{"compound": "Ag5Bi", "space_group": "#155", "method": "DFT (PBE)", "D(E) averaged from about 0.4 eV below to about 0.4 eV above E_F [states/eV per atom]": 0.314}
{"compound": "CuAl7", "space_group": "#12", "system": "In_Al (site 1 of 4), on 1 of 21 sublattice sites", "method": "DFT (r2SCAN)", "D(E) averaged from about 0.4 eV below to about 0.4 eV above E_F [states/eV per atom]": 0.349}
{"compound": "C15 CaAl2", "space_group": "Fd-3m", "system": "neutral Al vacancy, 24-atom cell", "method": "PBE+D3(BJ)", "D(E) averaged from about 0.4 eV below to about 0.4 eV above E_F [states/eV per atom]": 0.495}
{"compound": "IrNiCuAl3", "space_group": "#99", "system": "Al_Ni^{0}, 24-atom supercell", "method": "DFT (PBE)", "D(E) averaged from about 0.4 eV below to about 0.4 eV above E_F [states/eV per atom]": 0.324}